First-principles data

ZrAl3 (zirconium trialuminide) in No. 139, D0₂₃ structure, uniaxial tension along [001], all other stresses relaxed / r2SCAN (remark: past the first instability in r2SCAN) / transverse strain along [100] at 15% tensile strain -1.5 % / transverse strain along [100] at 17.5% tensile strain -1.9 % / transverse strain along [100] at 20% tensile strain -2.3 % / transverse strain along [100] at 22.5% tensile strain -3.0 %
pristine aluminum (111) substrate, Mo atom (bonded to 5 Cl, and to Al of the surface) of intact adsorbed MoCl5, θ = 0.91 nm⁻² / r2SCAN ΔSCF on r2SCAN+rVV10 geometries (remark: its lab check passed, but had no case like this; may be in another magnetic state; its calibration, in a metal, may not carry over; less sure for a transition metal in a compound) / binding energy of the Mo 3d5/2 photoemission line (zero at the Fermi level, calibrated using one measured line) 227.32 eV
ScAl in Pm-3m, Cu on Al's site, rich limits set by the pure elements or spontaneous vacancies, ignoring other compounds / PBEsol on r2SCAN geometries (remark: not checked against measurements) / Cu impurity formation energy in the Sc-rich limit, referenced to bulk Cu -0.50 eV / Cu impurity formation energy in the Al-rich limit, referenced to bulk Cu 0.44 eV
Fe at the coincidence interface of Mo(110) with Ti-terminated TiN(111), substituting on the most open Mo site, one solute atom per 0.98 nm², matched at 14:13 surface cells, rotated by 0.8°, TiN strained by 0.2% and -2.7% / r2SCAN (remark: not checked against measurements; an idealized interface, with no sites tried inside the TiN) / solute binding energy relative to a substitutional site in bulk Mo, negative if bound -0.01 eV
the reaction SiCl* → Cl* + Si* on Si-terminated TaSi2(10-12) precovered with 11.8 Si per nm², 1.53 nm² cell / rev-vdW-DF2 (remark: this method missed its lab check on clean surfaces' barriers; the surface itself rearranges; the layer rearranges into a higher form than its reference, and a lower one may exist) / E_TS − E_IS, with the adsorbed reactant as initial state 0.79 eV / reverse reaction barrier with respect to separately adsorbed products 1.07 eV / E_TS(covered) − E_TS(clean), both relative to the gas phase 0.34 eV
hexagonal germanium dioxide, Hf–Hf defect pair (Hf_Ge–Hf_Ge), charge +1, spin 1/2, about C1 symmetry, nucleus: Ge with 4 O at 1.73 to 1.74 Å, 3.36 Å from the atom with the most spin / HSE06 (remark: a lower, rearranged state exists; the isotropic part lacks core polarization) / ⁷³Ge isotropic HF parameter a 0.65 MHz / ⁷³Ge axial hyperfine parameter b (defined by A∥ = a + 2b) -0.07 MHz
hydroxylated (001) surface of anatase TiO2 with 4.7 terminal OH groups per nm², surface O atom (bonded to Ti, and to Ti of the adsorbate; accepting an H bond from O; 0.1 Å above the adsorbate-free surface's top heavy atom) beside the adsorbed product of the step O-H* + Ti(NEtMe)4 → O-Ti(NEtMe)3* + HNEtMe, θ = 0.78 nm⁻² / PBEsol ΔSCF on r2SCAN+rVV10 geometries (remark: its lab check passed, but had no case like this; the real surface's full reconstruction is left out; the product may have lower forms) / BE(O 1s) relative to E_vac of the surface prior to adsorption (single-line experimental calibration) 535.64 eV / ΔBE(O 1s) vs. the substrate peak -0.04 eV
the reaction H2* + Cl* → HCl* + H* on Al/Ir-terminated IrAl(110) precovered with 7.8 Cl per nm², 1.02 nm² cell / optB88-vdW//rev-vdW-DF2 (remark: the same calculation in rev-vdW-DF2 missed its lab check on clean surfaces' barriers; the layer rearranges into a higher form than its reference, and a lower one may exist) / E_a relative to separately adsorbed reactants 1.10 eV / reverse reaction barrier with respect to separately adsorbed products 1.52 eV